Calculated properties

Task: estimate the r2SCAN result for Cd2Si2SbAs3 in C2.
Answer: transverse speed of sound in a polycrystal 2.494 km/s and elastic Debye temperature 281.3 K

Task: estimate the r2SCAN+SOC result for Cu-site Cd (next to 2 Co, 6 Cu and 6 Ti) in Ti4CoCu3 in P4mm (sublattice concentration 1/12) (remark: doubtful: it includes the strain energy of another functional's geometry).
Answer: substitution energy 0.56 eV

Q: What does r2SCAN give for Cr-site Sb in Cr2Ir in Fd-3m (sublattice concentration 1/16)?
A: The density of states within about 0.4 eV of the Fermi level is 0.811 states/eV per atom.

Q: What does r2SCAN-L give for Hg-site Ag (site 2 of 4) in MgCd2Hg4Te7 in P1 (sublattice concentration 1/8)?
A: The computed widest gap near the Fermi level is 0.345 eV and the computed gap between filled and empty levels is 0.000 eV.

Q: What does SOGGA give for the (001) surface of YCoGe2 in Cmcm (4.1 Å thick film)?
A: The work function is 4.08 eV.

Q: What does SevenNet-0 (machine-learned potential) give for Zr3Ti3GaSb2 in P-62m?
A: The formation energy is -0.60 eV/atom.

Q: What does SevenNet-0 (machine-learned potential) give for a neutral Nb vacancy in Ta2NbC3 in P-3m1 (48-atom cell, from the pure elements)?
A: The formation energy is 3.19 eV.

Task: estimate the PBEsol result for Hf3MnIr2 in P4/mmm.
Answer: volume 16.4 Å³/atom